Calculated properties

CaGe2Rh2 [I4/mmm, no. 139], neutral Ge interstitial (Ge_i), 25-atom cell
functional: DFT (LDA)
density of states N(E) averaged over approximately E_F ± 0.4 eV: 0.429 states/eV per atom

ordered CdS0.8Se0.2 [R-3m, no. 166]
functional: MACE-MPA-0 (machine-learned potential)
Voigt–Reuss–Hill shear modulus: 29.36 GPa
modulus of elasticity (Hill average): 76.97 GPa
C11: 105.7 GPa
C12: 48.02 GPa
C13: 49.14 GPa
C33: 106.4 GPa

Hf2Ta3VC6 [C2/m], (100) surface, 14.1 Å film
functional: DFT (LDA)
remark: doubtful: it includes the strain energy of another functional's geometry
surface formation energy: 4.05 J/m²

Ba2O8SrV2 [R-3m, no. 166], neutral O vacancy (Vac_O) (2-fold site), 26-atom cell, from the pure elements
functional: DFT-PBEsol
remark: doubtful: the cell's symmetry or starting geometry may have kept it from a lower structure
energy of formation: 5.32 eV

LiNbO3-type LiO3U, Na substituting for Li (Na_Li), 1 in 8
functional: DFT-r2SCAN
calculated maximum bandgap in the neighbourhood of the Fermi energy: 1.830 eV
calculated E_gap (HOMO-LUMO): 1.288 eV

ordered Cs0.25Rb0.75Au [R-3m, no. 166]
functional: HISS
calculated minimum direct energy gap: 1.970 eV
harmonic average of the effective mass of holes over crystal directions: 0.173 m_0

Sn2NiF6, sheet
functional: DFT-PBEsol
maximum local spin moment: 1.660 μ_B

ordered Ba0.5Ca0.5O [P4/mmm, no. 123]
functional: rigid-ion Morse (force field)
compression modulus: 71 GPa

IrCo6Ni5 [Immm]
functional: DFT-r2SCAN
calculated band gap: 0.00 eV

Ba5Ca [P4/mmm, no. 123]
functional: vdW-DF-cx
remark: doubtful: it includes the strain energy of another functional's geometry
formation energy: 0.11 eV/atom

Rb2NaMnF6 [I4/mmm], (100) surface, 11.7 Å film
functional: DFT-r2SCAN
ionization potential: 5.34 eV

UAu2Al2 [Cmme]
functional: DFT-PBEsol
remark: not the ground state
volume per atom: 19.1 Å³/atom

CoPTe (1 1 0) surface [P2_1/c, no. 14], 12.2 Å film
functional: WC
remark: doubtful: it includes the strain energy of another functional's geometry
surface formation energy: 1.33 J/m²

AlB2-type B2V [P6/mmm, no. 191], W substituting for vanadium (W_V), 1 in 8
functional: HSE12s
density of states N(E) averaged over approximately E_F ± 0.4 eV: 0.269 states/eV per atom

AgSc2Si2 [P4/mbm, no. 127]
functional: BLYP
density of states N(E) averaged over approximately E_F ± 0.4 eV: 0.512 states/eV per atom

Al4NiPt2 (10-10) surface [R-3m, no. 166], 6.0 Å film
functional: r2SCAN+rVV10
workfunction: 4.37 eV

fcc Pt (3 1 1) surface, 5.9 Å film
functional: DFT-PBEsol
density of states N(E) averaged over approximately E_F ± 0.2 eV: 1.190 states/eV per atom

SrCa2V2O8 [C2/m]
functional: CAM-B3LYP
remark: doubtful: it includes the strain energy of another functional's geometry
energy of mixing ΔE_mix (reference states: Ca3V2O8 and Sr3V2O8, both in space group C2/m): 3.286 meV per atom

cubic quadruple perovskite CdMn7O12, neutral Mn vacancy (V_Mn) (4-fold site), 40-atom cell, from the pure elements
functional: DFT-r2SCAN
energy of formation: 4.91 eV

FeRuScTa (1 1 0) surface [F-43m, no. 216], 8.7 Å film
functional: DFT (LDA)
density of states N(E) averaged over approximately E_F ± 0.2 eV: 0.868 states/eV per atom

Co2Fe3Ni [P3m1, no. 156]
functional: PET-OMat-S (machine-learned potential)
remark: not the ground state
C44: 60.37 GPa
Poisson's ratio ν_H in the Hill approximation: 0.282
aggregate compressional wave velocity V_P: 5.067 km s⁻¹
speed of sound (shear waves, polycrystal): 2.792 km s⁻¹
Debye temperature (elastic): 417.5 K

HfTi2NbN4 [P4mm]
functional: DFT-r2SCAN
unit cell dimension a: 3.094 Å
lattice parameter c: 8.714 Å

BaZrAs2O8 [C2/m]
functional: DFT-HSE06
unit cell dimension a: 8.759 Å
lattice constant b: 5.591 Å
lattice parameter c: 8.002 Å
mass density: 4.296 g/cm³
avg. NN distance r_NN: 1.801 Å
average distance between Ba and its 6 nearest neighbours: 2.822 Å

O5Sc2Sr3Te [P4/mmm, no. 123]
functional: DFT-PBEsol
formation energy: -3.02 eV/atom